GGA-PBEsol predicts that B3 Li1 N6 Sr4 (Im-3m) has a direction-averaged optical dielectric constant of 4.303, an orientationally averaged refractive index in the long-wavelength limit of 2.074 and a linear birefringence (e-ray index minus o-ray index) of 0.000. LDA gives cubic CsTaO<sub>3</sub> a direction-averaged optical dielectric constant of 6.372, an orientationally averaged refractive index in the long-wavelength limit of 2.524 and a linear birefringence (e-ray index minus o-ray index) of 0.000. r2SCAN+D3(BJ)-ATM predicts that ZnAlBO4 (I-4) (at 4 GPa) has a direction-averaged optical dielectric constant of 2.978, an orientationally averaged refractive index in the long-wavelength limit of 1.726 and a linear birefringence (e-ray index minus o-ray index) of -0.005. r²SCAN gives Al1 La1 S2 (P2<sub>1</sub>/m) a direction-averaged optical dielectric constant of 10.81 and an orientationally averaged refractive index in the long-wavelength limit of 3.288. EV93 gives Ca1 O6 Sn2 Sr1 (Amm2) a direction-averaged optical dielectric constant of 3.980 and an orientationally averaged refractive index in the long-wavelength limit of 1.995. GGA-PBEsol predicts that Mg1 Te7 Zn6 (R3m) (remark: doubtful) has a direction-averaged optical dielectric constant of 8.531, an orientation-averaged phonon thermal conductivity at 300 K of 11.74 W/(m·K), a lattice thermal conductivity κ<sub>⊥</sub> (normal to c) at 300 K of 12.84 W/(m·K), a c-axis component of the lattice thermal conductivity tensor at 300 K of 9.561 W/(m·K), a Tr(κ<sub>L</sub>)/3 at 300 K with zero isotopic mass variance of 12.17 W/(m·K) and an orientationally averaged refractive index in the long-wavelength limit of 2.921. GGA-PBEsol gives Ag1 Cu1 Sc2 Se4 (I-42m) (+1.5% strain applied along the [001] axis) a direction-averaged optical dielectric constant of 8.369, an orientationally averaged refractive index in the long-wavelength limit of 2.893 and a min. optical phonon freq. at Γ (imag. as negative) of 11.80 cm-1. GGA-PBEsol gives KSnBr3 (R3c) (remark: doubtful) a direction-averaged optical dielectric constant of 5.217 and an orientationally averaged refractive index in the long-wavelength limit of 2.284. r²SCAN predicts that Ge1 O8 Ti3 (Pmmm) has a direction-averaged optical dielectric constant of 6.205 and an orientationally averaged refractive index in the long-wavelength limit of 2.491. r2SCAN+D3(BJ) predicts that c-In<sub>2</sub>O<sub>3</sub> has a direction-averaged optical dielectric constant of 4.317, an orientationally averaged refractive index in the long-wavelength limit of 2.078 and a linear birefringence (e-ray index minus o-ray index) of 0.000. Measurements on In2O3 (Ia-3) find an electronic permittivity of 4.6 (bixbyite) and a refractive index of 2.08 (cubic, Tl2O3 type, at 589.3 nm). GGA-PBEsol gives MgGeSbAsO8 (Cm) a direction-averaged optical dielectric constant of 3.949 and an orientationally averaged refractive index in the long-wavelength limit of 1.987. GGA-PBEsol gives Cl1 I2 Li3 (Imm2) a direction-averaged optical dielectric constant of 3.138 and an orientationally averaged refractive index in the long-wavelength limit of 1.771. GGA-PBEsol predicts that O3 Pb2 (P2<sub>1</sub>/c) (+3% strain applied along the [100] axis) (remark: doubtful) has a direction-averaged optical dielectric constant of 7.583 and an orientationally averaged refractive index in the long-wavelength limit of 2.754. r²SCAN gives Ca1 Mg5 N4 (C2) a direction-averaged optical dielectric constant of 5.669 and an orientationally averaged refractive index in the long-wavelength limit of 2.381. GGA-PBEsol gives In2 S2 Sn1 Te3 (P1) (remark: doubtful) a direction-averaged optical dielectric constant of 9.793 and an orientationally averaged refractive index in the long-wavelength limit of 3.130. r²SCAN gives Ba2 Hf1 N4 Zr1 (I-4) a direction-averaged optical dielectric constant of 6.047, an orientationally averaged refractive index in the long-wavelength limit of 2.459 and a linear birefringence (e-ray index minus o-ray index) of -0.115. r²SCAN gives S2 Se1 Y2 (C2/c) a direction-averaged optical dielectric constant of 5.796 and an orientationally averaged refractive index in the long-wavelength limit of 2.407. GGA-PBEsol predicts that K2PdSe2 (Immm) (remark: doubtful) has a direction-averaged optical dielectric constant of 6.680 and an orientationally averaged refractive index in the long-wavelength limit of 2.584. GGA-PBEsol predicts that Ra2SrCaBr8 (C2/m) (+2% uniaxial strain along [010]) has a direction-averaged optical dielectric constant of 3.454 and an orientationally averaged refractive index in the long-wavelength limit of 1.859. r2SCAN+D3(BJ)-ATM predicts that Cd1 Na2 Se4 Sn1 (I-4) has a direction-averaged optical dielectric constant of 4.807 and an orientationally averaged refractive index in the long-wavelength limit of 2.192. r²SCAN predicts that Ge3 N8 Si1 Zn4 (P1) has a direction-averaged optical dielectric constant of 5.298 and an orientationally averaged refractive index in the long-wavelength limit of 2.302. r²SCAN predicts that O6 Sr2 Te1 Zn1 (C2/m) has a direction-averaged optical dielectric constant of 3.925 and an orientationally averaged refractive index in the long-wavelength limit of 1.981. AK13 gives Hf4 N4 O1 S1 (Cmmm) a direction-averaged optical dielectric constant of 5.014 and an orientationally averaged refractive index in the long-wavelength limit of 2.239. r2SCAN+D3(BJ)-ATM gives Al1 Nb1 O4 (Cmmm) a direction-averaged optical dielectric constant of 4.727 and an orientationally averaged refractive index in the long-wavelength limit of 2.174. GGA-PBEsol predicts that Na2 S3 Sc1 Se1 Y1 (Pm) has a direction-averaged optical dielectric constant of 6.075 and an orientationally averaged refractive index in the long-wavelength limit of 2.465. SG4 predicts that Cs1 Fr1 I6 K1 La1 (F-43m) has a direction-averaged optical dielectric constant of 3.202, an orientationally averaged refractive index in the long-wavelength limit of 1.789 and a linear birefringence (e-ray index minus o-ray index) of 0.000. r²SCAN gives AlIn2GaS2Se4 (P1) a direction-averaged optical dielectric constant of 5.966 and an orientationally averaged refractive index in the long-wavelength limit of 2.443. GGA-PBEsol gives Ba2MgB2O6 (R-3m) a direction-averaged optical dielectric constant of 3.556, an orientationally averaged refractive index in the long-wavelength limit of 1.886 and a linear birefringence (e-ray index minus o-ray index) of -0.129. GGA-PBEsol predicts that Cd3 Ga2 In1 P3 Se3 (Cm) (remark: doubtful) has a direction-averaged optical dielectric constant of 9.990 and an orientationally averaged refractive index in the long-wavelength limit of 3.161. r2SCAN+D3(BJ) predicts that Cs3 I2 N6 Rb1 (P4) has a direction-averaged optical dielectric constant of 2.799, an orientationally averaged refractive index in the long-wavelength limit of 1.673 and a linear birefringence (e-ray index minus o-ray index) of -0.106. r2SCAN+D3(BJ) gives CsAgSiC (Ama2) (remark: doubtful: it relaxed to a cell whose proportions differ from the given one's by over 8%) a direction-averaged optical dielectric constant of 4.788 and an orientationally averaged refractive index in the long-wavelength limit of 2.188. r²SCAN gives Ag2 Au2 Cs1 P2 Rb1 (C2) (remark: doubtful) a direction-averaged optical dielectric constant of 7.963 and an orientationally averaged refractive index in the long-wavelength limit of 2.822.